Calculated properties

Within PBE0@PBE, the ordered Sn$_{0.5}$Ge$_{0.5}$O$_2$ (100) surface (space group Cmmm, No. 65) (13.1 Å thick film) is found to have an IP of 9.72 eV.